Calculated properties

KScTe2 [P63/mmc], using the RbScTe2 cell parameters by HSEsol => computed VBM–CBM gap 1.52 eV